* Rh-doped Σ3 (111)[11̄0] symmetric tilt grain boundary in bcc Mo, most stable interstitial site, one solute atom per 0.69 nm²: DFT (r2SCAN) (remark: this method missed its lab check) ΔE_seg (bulk Mo substitutional reference, negative = exothermic segregation) -0.44 eV